Calculated properties

Q: What does DD-r2SCANH with spin-orbit coupling give for Na3ZrTaSi3O12 (space group Cc, monoclinic)?
A: The excess of the least direct gap over the band gap by DD-r2SCANH is 0.00 eV.

Task: estimate the DD-r2SCANH with spin-orbit coupling result for ordered CdTe0.2Se0.8 (space group I-4, tetragonal).
Answer: excess of the least direct gap over the band gap by DD-r2SCANH 0.00 eV

Q: What does DD-r2SCANH with spin-orbit coupling give for MgHg2Cd2Te5 (space group C2, monoclinic)?
A: The excess of the least direct gap over the band gap by DD-r2SCANH is 0.00 eV.

Task: estimate the DD-r2SCANH with spin-orbit coupling result for Sr2ZnS3 (space group Pnma, orthorhombic).
Answer: excess of the least direct gap over the band gap by DD-r2SCANH 0.00 eV

Task: estimate the DD-r2SCANH with spin-orbit coupling result for sulvanite-type Cu3VTe4.
Answer: excess of the least direct gap over the band gap by DD-r2SCANH 0.30 eV

Task: estimate the DD-r2SCANH with spin-orbit coupling result for orthorhombic SiAs2.
Answer: excess of the least direct gap over the band gap by DD-r2SCANH 0.14 eV

Q: What does DD-r2SCANH with spin-orbit coupling give for SrPb2O3 (space group Pnma)?
A: The excess of the least direct gap over the band gap by DD-r2SCANH is 0.37 eV.

Q: What does DD-r2SCANH with spin-orbit coupling give for Ti2Sn3O10 (space group Cmm2)?
A: The excess of the least direct gap over the band gap by DD-r2SCANH is 0.00 eV.

Q: What does DD-r2SCANH with spin-orbit coupling give for In6TeO12 (space group R-3, rhombohedral)?
A: The excess of the least direct gap over the band gap by DD-r2SCANH is 0.00 eV.

Q: What does DD-r2SCANH with spin-orbit coupling give for BiTeO4 (space group Cc, monoclinic)?
A: The excess of the least direct gap over the band gap by DD-r2SCANH is 0.13 eV.

Task: estimate the DD-r2SCANH with spin-orbit coupling result for Ga2Te3 (space group Cc, monoclinic).
Answer: excess of the least direct gap over the band gap by DD-r2SCANH 0.21 eV

Task: estimate the DD-r2SCANH with spin-orbit coupling result for ZnSbO2Cl (space group P21/m, monoclinic).
Answer: excess of the least direct gap over the band gap by DD-r2SCANH 0.37 eV

Q: What does DD-r2SCANH with spin-orbit coupling give for BaZn2O3 (space group Cmc21)?
A: The excess of the least direct gap over the band gap by DD-r2SCANH is 0.00 eV.

Task: estimate the DD-r2SCANH result for Sm3ErO6 (space group R-3, rhombohedral) (remark: 4f levels left out).
Answer: excess of the least direct gap over the band gap by DD-r2SCANH 0.00 eV

Task: estimate the DD-r2SCANH with spin-orbit coupling result for SrZnO2 (space group Pnma, orthorhombic).
Answer: excess of the least direct gap over the band gap by DD-r2SCANH 0.00 eV

Q: What does DD-r2SCANH with spin-orbit coupling give for MgHgCd2Se4 (space group I-42m, tetragonal)?
A: The excess of the least direct gap over the band gap by DD-r2SCANH is 0.00 eV.